Calculated properties

AlGaZnO4 in R3m, #160, substitutional N on the O site (NO) (next to 3 Ga), x_N = 25%
functional: PBE
cell length a: 3.177 Å
lattice constant c: 26.52 Å
avg. dopant–NN distance (3 neighbors): 1.834 Å
relative change in volume per atom: 3.169 %